First-principles data

rev-vdW-DF2 gives PF₃-precovered (1.9 nm⁻²), Al-terminated RuAl(100) with adsorbed AlCl₃ (in-plane cell area 1.07 nm²) a nearest-neighbour Al_ads–Ru_surf distance of 2.52 angstrom, a minimum Al-Al bond length between adsorbate and surface of 2.79 angstrom, a nearest-neighbour Cl_ads–Al_surf distance of 2.35 angstrom and a longest Al–Cl bond in the adsorbed species of 2.31 angstrom.